thorium diantimonide (ThSb₂) (P4/nmm), (110) biaxial strain, ε = +0.75% by PET-OMat-S (machine-learned potential) => total energy per atom referenced to zero strain 1.509 meV atom⁻¹, avg. in-plane stress (+ = tension) 1.089 GPa
intermetallic Cu₂NiSn (Pmmn), +4.5% (001) biaxial strain, out-of-plane dimension fixed by PET-MAD-S 1.6 (machine-learned potential) => total energy per atom referenced to zero strain 43.98 meV atom⁻¹, avg. in-plane stress (+ = tension) 10.42 GPa